{"formula": "amorphous Si83Ta9Y8 oxide", "xc": "DFT-HSE06", "remark": "a learned potential made the glass", "calculated bandgap with tail states [eV]": 5.539}
{"formula": "amorphous Ni0.5W0.24Ir0.14B0.12", "xc": "DFT-r2SCAN", "remark": "a learned potential made the glass; not converged", "thermoelectric power (TEP) at 300 K [μV/K]": 2.9}
{"formula": "amorphous Ta0.45Si0.3Hf0.25O2.23", "xc": "r2SCAN+rVV10", "remark": "a learned potential made the glass", "density [g/cm³]": 6.245, "Young's modulus [GPa]": 81.633, "avg. CN of cations": 5.144, "average bond distance [angstrom]": 1.908, "formation energy per atom (E_form) [eV/atom]": -3.146}
{"formula": "amorphous Hf0.59Ta0.22Al0.19O2.02", "xc": "r2SCAN+rVV10", "remark": "a learned potential made the glass", "k_min(300 K) in the Cahill-Pohl model [W/(m·K)]": 0.96, "Cahill-Pohl minimum thermal conductivity at high temperature [W/(m·K)]": 1.1, "longitudinal sound velocity [km s⁻¹]": 4.89, "transverse sound velocity [km s⁻¹]": 2.66}
{"formula": "amorphous Al0.79Ti0.21Ox", "xc": "r2SCAN with HSE06's shift", "remark": "a learned potential made the glass", "calculated Tauc bandgap Eg [eV]": 4.441, "refractive index at 633 nm": 1.847}
{"formula": "amorphous SiGeOx (Si:Ge = 73:27)", "xc": "r2SCAN+rVV10", "remark": "a learned potential made the glass; the cells have voids; this method failed its lab check; its conductivities tend to be low", "thermal conductivity (Allen-Feldman, 300 K) [W/(m·K)]": 0.775, "thermal diffusivity D at T = 300 K [mm²/s]": 0.462}
{"formula": "amorphous hafnium aluminum oxynitride (Hf0.64Al0.36O1.301N0.346)", "xc": "r2SCAN+rVV10", "remark": "a learned potential made the glass; this method failed its lab check; its conductivities tend to be low", "thermal conductivity (Allen-Feldman, 300 K) [W/(m·K)]": 0.821, "thermal diffusivity D at T = 300 K [mm²/s]": 0.329}
{"formula": "amorphous In58Ga30Sn12 oxide", "xc": "r2SCAN+rVV10", "remark": "a learned potential made the glass; this method failed its lab check; its conductivities tend to be low", "thermal conductivity (Allen-Feldman, 300 K) [W/(m·K)]": 0.788, "thermal diffusivity D at T = 300 K [mm²/s]": 0.314}
{"formula": "amorphous Ti0.36Ta0.26Y0.2Zr0.18O2.03", "xc": "r2SCAN+rVV10", "remark": "a learned potential made the glass; this method failed its lab check; its conductivities tend to be low", "thermal conductivity at 600 K from Allen-Feldman theory [W/(m·K)]": 1.10}
{"formula": "amorphous Te0.81Ge0.13Sb0.06", "xc": "r2SCAN with HSE06's shift", "remark": "a learned potential made the glass", "refractive index at 1550 nm": 4.761}
{"formula": "amorphous Se0.81Sb0.12Ge0.07", "xc": "r2SCAN+rVV10", "remark": "a learned potential made the glass", "average Born dynamical charge of germanium [e]": 2.40, "average Born dynamical charge of antimony [e]": 2.92, "average Born dynamical charge of selenium [e]": -0.64}
{"formula": "amorphous Sb36Ge34Te30", "xc": "r2SCAN+rVV10", "remark": "a learned potential made the glass", "density [g/cm³]": 5.794, "Young's modulus [GPa]": 35.042, "mean number of nearest neighbours": 3.150, "average bond distance [angstrom]": 2.738, "formation energy per atom (E_form) [eV/atom]": 0.098}